{"compound": "dissociation of adsorbed CHNH2 into adsorbed CNH2 and H on Mo(110)", "method": "r2SCAN+rVV10//rev-vdW-DF2", "remark": "not checked against measurements", "energy change of the surface reaction, each species adsorbed on its own [eV]": -0.61}
{"compound": "NbC", "space_group": "Fm-3m", "system": "Cu migration by the vacancy mechanism, on Nb's site, paired with a vacancy of Nb", "method": "optB86b-vdW on r2SCAN geometries", "remark": "the same calculation in r2SCAN missed its lab check", "E_a for diffusion at constant c_v [eV]": 3.96}
{"compound": "gaseous GeI3⁺", "system": "singlet, cation of: triiodogermyl radical", "method": "ωB97X-D3(BJ)", "ω_harm (mode 1 of 6, numbered by increasing wavenumber) [cm⁻¹]": 68, "ω_harm (mode 2 of 6, numbered by increasing wavenumber) [cm⁻¹]": 68, "ω_harm (mode 3 of 6, numbered by increasing wavenumber) [cm⁻¹]": 102, "ω_harm (mode 4 of 6, numbered by increasing wavenumber) [cm⁻¹]": 192, "ω_harm (mode 5 of 6, numbered by increasing wavenumber) [cm⁻¹]": 352, "ω_harm (mode 6 of 6, numbered by increasing wavenumber) [cm⁻¹]": 353}
{"compound": "formation of SiH2ClSiClF2 from SiH2Cl2 and SiF2 via gas-phase insertion", "method": "PBE0-D3(BJ)//ωB97X-D3(BJ)", "enthalpy of reaction at 298 K [kJ/mol]": -143.8}
{"compound": "Mg-doped wurtzite Al0.67Sc0.33N with 12.5% cation substitution and compensating N vacancies on 4.17% of N sites", "system": "σ = 0, Al26Sc16Mg6N46 SQS (one configuration), homogeneous P reversal, wurtzite → h-BN-like → inverted wurtzite", "method": "r2SCAN", "remark": "the same calculation in r2SCAN+rVV10 missed its lab check; probably an upper bound; real films switch at far lower fields", "intrinsic switching field from the maximum slope of the energy path, forward [MV/cm]": 8.4, "intrinsic coercive field from max. dE/dP along the path, backward switching [MV/cm]": 4.9}
{"compound": "Ta(HBr)NBr adsorbed on the N-terminated (10-11) surface of ε-TaN", "method": "rev-vdW-DF2", "remark": "some starts fell apart, so it may be short-lived", "r(Ta–N) within the adsorbate [angstrom]": 1.89}
{"compound": "P at the Σ17(410)[001] STGB in fcc Cu", "system": "solute coverage of one atom per 0.79 nm²", "method": "RPBE", "remark": "only its sign in r2SCAN was checked against measurements", "change in Griffith work of interfacial separation per solute atom (Rice-Wang, negative if embrittling), solute at the energetically preferred site on either fracture surface [eV]": -0.66}
{"compound": "Ta2O5 in non-crystalline form", "system": "reaction Ta-O + H2 → Ta-H + H-O of one molecule with one Ta-O bond, arithmetic mean across 3 typical bonds", "method": "PBE0-D3(BJ) on r2SCAN+rVV10 geometries", "remark": "the same calculation in r2SCAN+rVV10 missed its lab check on reaction energies; a learned potential made the glass; the search is unsure in glasses with a metal; reducing the cations instead may be far more favourable; at some sites the attacked bond doesn't fully break", "product-state energy with the free molecule plus empty glass as the zero of energy (negative = more stable) [eV]": 1.24}